- Pb4Se2STe (Cm), +2% uniaxial strain along [001]: DFT-PBEsol (remark: without LO-TO splitting) top optical phonon 172 cm⁻¹
- Zr2CO (R-3m): MACE-MPA-0 (machine-learned potential) energy of formation -1.8 eV per atom
- HfPdIn (Cmcm): DFT-PBEsol resistivity at 300 K 48 μΩ cm
- magnesium metaborate (C2/c): DFT-PBEsol calculated band gap 6.6 eV
- In3GaN2As2 (Cm), -0.5% biaxial strain in the (010) plane: revM11 calculated smallest direct gap 4.309 eV
- Sr2AgMg (Amm2): DFT-HSE06 (remark: doubtful: it relaxed to a cell whose proportions differ from the given one's by over 8%) volume 36 Å³ per atom
- Ag2CdVTe4 (I-42m), -1.5% uniaxial strain along [001]: N12 density of states within about 0.2 eV of the Fermi level 0.381 states/eV per atom, spin polarisation near the Fermi level 98.07 %, largest spin moment on one atom 1.092 μB, energy relative to the unstrained cell 0.402 meV/atom, uniaxial stress, positive in tension -0.298 GPa
- Sr2Bi2S7 (Imma): DFT-PBEsol energy of formation -0.8 eV per atom